We ran DFT-PBEsol on cubic Pd2Si (Fm-3m) and found that its density ρ is 8.837 g/cc, its mean nearest-neighbour (NN) spacing is 2.450 Å, its length of lattice vector a is 5.658 Å and its mean bond length between the Pd site and its 10 nearest neighbours is 2.677 Å. As measured, Pd2Si (hexagonal, large cell, P-62m) has a density of 9.46 g/cm³.
When Ba2TiSnO6 (Pmm2) is calculated with DFT-PBEsol, the density ρ is 6.605 g/cc, the mean nearest-neighbour (NN) spacing is 2.134 Å, the length of lattice vector a is 4.061 Å, the b-axis lattice constant is 8.076 Å, the c-axis length is 4.117 Å and the mean bond length between the Ba site and its 8 nearest neighbours is 2.857 Å.
When orthorhombic Mo3NbS8 (Pmm2) is calculated with PBE+D3(BJ), the density ρ is 5.040 g/cc, the mean nearest-neighbour (NN) spacing is 2.408 Å, the length of lattice vector a is 3.190 Å, the b-axis lattice constant is 11.91 Å, the c-axis length is 5.527 Å and the mean bond length between the Nb site and its 6 nearest neighbours is 2.437 Å.
When ZrCu (P4/nmm) is calculated with DFT-r2SCAN, the density ρ is 7.417 g/cc, the mean nearest-neighbour (NN) spacing is 2.702 Å, the length of lattice vector a is 3.293 Å, the c-axis length is 6.389 Å and the mean bond length between the Zr site and its 14 nearest neighbours is 3.085 Å. In the lab, ZrCu (amorphous, metallic glass) shows a density of 7.33 g/cm³.